Simulation summary

* MgZnO2 (Pmc21) with F on 6.25% of the O sites (2.6×10²¹ cm⁻³), ordered alloy, periodic array of neutral dopants, site beside 2 Mg and 2 Zn, at the undoped r2SCAN lattice, site symmetry m: r2SCAN (remark: the same calculation in HSE06 missed its lab check; another form is close in energy, and other methods may prefer it) change in optical m* on switching on spin-orbit coupling for the pristine host in the rigid-band approximation (RBA) at the same n-type carrier density 0.0 %
* [Ir(C6H5N3)(H2O)5]3+ in water, octahedral, singlet, ligand bound by 1 ring N, protonated at ring N; ligand, in any protonation state: benzotriazole: B3LYP-D4/C-PCM with 12 explicit outer waters Ir–N(ligand ring) bond length (mean) 2.015 Å, average iridium–water bond length 2.069 Å, number of hydrogen bonds donated to outer-sphere water molecules 11, no. of H-bonds accepted from outer H₂O 1
* a-InGaO (In:Ga = 1:2), O atom (bonded to 2 In and 1 Ga; 3.24 Å from the defect) at interstitial H (charge -1; as H on metal; nearest metals In at 1.8 Å, In at 2.0 Å, Ga at 2.7 Å, Ga at 2.9 Å and Ga at 3.0 Å): r2SCAN (remark: such values missed their lab check; a learned potential made the glass; usually not the lowest form at this charge; the sign means little, as η is near 1) C_Q(¹⁷O) -4.25 MHz, quadrupole asymmetry parameter η 1
* baddeleyite-type HfO2, pair made of interstitial copper and a sulfur-for-oxygen substitution, ground-state structure at each charge state q: DD-r2SCAN (remark: the supercell may bias an open shell's anisotropy; not checked against measurements) biaxial strain coefficient of the formation energy ((001) plane, tensile strain positive) in charge state +2, Fermi energy at the valence-band maximum -350 meV/%, dE_f/dε (uniaxial stress ∥ [100], tensile ε > 0, q = +2, EF = E_VBM) -33 meV/%
* perovskite CaTiO3:Pb (4 Pb_Ca per 8 f.u.), SG P42mc, 1 SQS cell, unstressed: HSE06 on r2SCAN+rVV10 geometries (remark: not checked against measurements; functionals give different forms of the perovskite cell; one mode may be slightly unstable) calculated electronic band gap 3.3 eV
* baddeleyite (ZrO2), nickel-for-zirconium substitution, charge -2, spin 1, about C1 symmetry, nucleus: Zr with 7 O at 1.97 to 2.33 Å, 3.8 Å from the atom with the most spin: HSE06 (remark: hardly checked against measurements for such a metal; the isotropic part is numerically unsure by about 3 MHz; the isotropic part lacks core polarization) smallest-magnitude principal value of the ⁹¹Zr hyperfine tensor -3.82 MHz, ⁹¹Zr principal hyperfine coupling constant of intermediate magnitude -4.17 MHz, ⁹¹Zr hyperfine interaction tensor eigenvalue of greatest magnitude -5.25 MHz
* ZrSiO4 (I41/amd), pair made of a phosphorus-for-silicon substitution and a phosphorus-for-silicon substitution, charge +1, spin 1/2, about Cs symmetry, nucleus: Si with 4 O at 1.61 to 1.63 Å, 3.65 Å from the atom with the most spin, mean of 2 alike: DD-PBE0 on HSE06 geometries (remark: this charge is never the stable one; the isotropic part lacks core polarization) isotropic hyperfine interaction with the ²⁹Si nucleus -0.08 MHz, anisotropic ²⁹Si hyperfine constant b (A∥ = a + 2b) -0.53 MHz
* breaking of the Sc-N bond in a cluster model of ScN, ScCl2(H2O)-NHSc(OH)2(H2O), on reaction with OH⁻ in the aqueous phase, 1 M etchant, +3 explicit H2O, hydrolytic cleavage: ωB97M-V/SMD//B3LYP-D4 (remark: this method missed its lab check; includes the metal's uptake of water; the metal may hold too few waters; forms with a further bridge, which can be much lower, were left out) G_rel of the reactant complex (RC) at 25 °C, with the infinitely separated reactants set to zero -128.0 kJ/mol, Gibbs energy of the transition state relative to the separated reactants (Sc-N breaking and H transfer, 25 °C) -74.1 kJ/mol, G(product complex) − G(separated reactants) at 25 °C -184.3 kJ/mol
* low-density SiO2 glass, reaction Si-O + H2 → Si-H + H-O of one molecule with one Si-O bond, for one 1.64 Å Si–O bond selected for low product energy, attacked Si coordinated by 4 O, leaving O by 2 Si, Si–O–Si angle 134°: PBE0-D3(BJ) on r2SCAN+rVV10 geometries (remark: not checked against measurements; the glass is a bond-switching model) reactant complex energy with respect to the isolated molecule and the empty glass -0.13 eV
* lone Pd ad-atom on Re(0001): transition-state theory on PBEsol with r2SCAN+rVV10's prefactor (remark: the same calculation in r2SCAN+rVV10 missed its lab check on barriers) Γ_hop per path in the easiest direction at 25 °C 980000 s⁻¹, Γ_hop per path in the easiest direction at 100 °C 1.9e+07 s⁻¹, Γ_hop per path in the easiest direction at 250 °C 5.7e+08 s⁻¹, Γ_hop per path in the easiest direction at 400 °C 3.8e+09 s⁻¹
* zinc-blende InP, pair made of interstitial hydrogen and a nitrogen-for-phosphorus substitution, trigonal C_3v center, charge q = 0: HSE06 at r2SCAN's lattice length of the H–N bond at the defect center in a supercell of 64 lattice sites with single-k-point sampling 1.031 Å
* non-crystalline Ga2O3, one N2 molecule, at one cell's bottleneck, in a ring of 5 Ga and 5 O atoms, centred 1.44 Å from the nearest atom of the undisturbed glass, closest contact N to Ga 2.26 Å: transition-state theory on r2SCAN+rVV10 (remark: not checked against measurements; a learned potential made the glass; bonds of the glass change; for the intact gas, which may also react with the glass; a lower path may be missing; uncertain by an order of magnitude or more; a real film may be far more permeable) log₁₀ gas permeability in mol·m/(m²·s·Pa), that cell, dilute limit, 25 °C -81.5, log₁₀ gas permeability in mol·m/(m²·s·Pa), that cell, dilute limit, 200 °C -57.2, log₁₀ gas permeability in mol·m/(m²·s·Pa), that cell, dilute limit, 400 °C -44.8
* amorphous In-Ga-Zn oxide (In:Ga:Zn = 3:1:2), O atom (neighbours In at 2.07 Å (which has 6 O), In at 2.13 Å (6 O), In at 2.15 Å (6 O)), defect-free, quenched sample 5, 1 eV broadening, energy scale calibrated to ZnO's measured peak: LAK with a full core hole on r2SCAN geometries (remark: such values missed their lab check; a learned potential made the glass) oxygen K-edge photoabsorption onset (defined by σ reaching 0.25 Mb) 531.16 eV, centroid energy of the O K-edge absorption spectrum between 528 and 548 eV 537.91 eV, O K-edge XANES peak energy (peak 1 of 3) 533.0 eV, energy of the 2nd of 3 maxima in the oxygen K-edge X-ray absorption spectrum 538.0 eV, position of the 3rd of 3 oxygen K-edge X-ray absorption peaks 539.6 eV
* H interstitial near the interface of SiO2 on both c-plane faces of 4H-SiC (model no. 3), 0.1 Å into the amorphous SiO2 from interface 2, the C face, (000-1), of 4H-SiC against SiO2, bonded to 1 C at charge +1, bonded to 1 Si at charge -1, Fermi level at the VBM of 4H-SiC, against H2 molecules: HISS (remark: one site in one model; its depth differs with its charge; not checked against measurements) formation energy of the defect with charge q = -1 4.19 eV
* gas-phase reaction Si(CH3)2(N(CH3)2)2 + Si(NH2)(OSiH3)3 → Si(CH3)2(NH2)(N(CH3)2) + Si(OSiH3)3(N(CH3)2), second reactant: a molecular model of an amino group on oxide; surface modeled: silicon oxynitride: r2SCAN-D4//ωB97X-D3(BJ) (remark: not checked against measurements; part of the path wasn't followed, so the barrier may be higher) enthalpy of activation at 298 K measured from the separated reactants along the singlet path 91.6 kJ/mol
* a-GaZnO (Ga:Zn = 2:1), Zn atom (bonded to 4 O at 1.91 to 2.03 Å) (the higher in coupling of 2 such), no defects, quench #4: LAK on r2SCAN geometries (remark: such values missed their lab check; a learned potential made the glass) ⁶⁷Zn quadrupolar coupling constant C_Q 24.2 MHz
* Ge-doped Rh Σ5 (310)[001] symmetric tilt grain boundary (fcc), on the Rh site under the strongest compression, 1 solute/0.91 nm²: r2SCAN (remark: this method missed its lab check) segregation energy relative to a substitutional site in bulk Rh (negative = favorable segregation) -0.05 eV
* a P vacancy near the interface of pseudomorphic In0.5Ga0.5P on GaAs(001), 6.3 Å into the In0.5Ga0.5P from interface 1, at a site bonded to 2 Ga + 2 In: HISS (remark: one site in one model; the same calculation in HSE06 missed its lab check) +1/-1 CTL relative to the GaAs VBM 1.12 eV
* a-InZnO (In:Zn = 2:1), Zn atom (neighbours O at 2.00, 2.03, 2.10 and 2.13 Å; H at 1.91 Å; nearest metal In at 2.97 Å; 1.91 Å from the defect) at interstitial H (charge -1; as H on metal; nearest metals Zn at 1.9 Å, In at 2.0 Å, Zn at 2.1 Å, Zn at 2.8 Å and In at 3.3 Å): r2SCAN ΔSCF (remark: not checked against measurements; a learned potential made the glass; usually not the lowest form at this charge; without the cell's charged background, about 0.2 eV higher per unit of positive charge) Zn 2p binding energy relative to the average for zinc in the defect-free film -0.09 eV
* single Nb atom on freestanding 1T-PtSe2 monolayer with two Se vacancies at nearest sites on opposite faces: r2SCAN+rVV10 (remark: this method missed its lab check; may not be converged) saddle-point energy for passing through, measured from the free-atom limit -6.00 eV, formation energy of the pass-through transition state, referenced to bulk Nb 0.76 eV
* OH on Al/Cu-terminated η2-CuAl(001) (axis setting b < c < a): rev-vdW-DF2 minimum adsorbate–surface O–Al distance 1.96 Å, O–H bond distance in the adsorbate 0.98 Å
* β-ZrF4(-111), ligand transfer F* + BBr3 → Br* + BFBr2, which hands Br to a top Zr atom (originally bonded to 6 F), 1.80 nm² cell: r2SCAN+rVV10 (remark: this method missed its lab check on barriers) Ea from the adsorbed state 0.45 eV, relative energy of the transition state, with the separated reactants as zero -0.11 eV, activation energy of the reverse reaction, measured from the adsorbed products 0.82 eV, overall barrier height with desorption, max(Ej − Ei) for state j after state i 0.50 eV
* interstitial H near the interface of nitrided SiO2 on Si0.75Ge0.25(110) strained to Si, 0.5 Å into the amorphous SiO2 from interface 1, bonded to 1 N at charge +1, bonded to 1 Si at charge -1, Fermi level at the VBM of Si0.75Ge0.25, against H2 molecules: r2SCAN (remark: one site in one model; the H stays a proton, with its electrons on the stack's own atoms; not checked against measurements) formation energy of the defect with charge q = 0 1.24 eV
* cubic Y2O3 (Ia-3), Sb on Y's site, charge -3, spin 1/2, on the Y site with 6 O at a mean 2.28 Å, about C2 symmetry, nucleus: Y with 6 O at 2.19 to 2.35 Å, 5.85 Å from the atom with the most spin, mean of 2 alike: PBEsol on HSE06 geometries (remark: this charge is never the stable one) integrated spin magnetization in the atom's Voronoi volume 0.004 electrons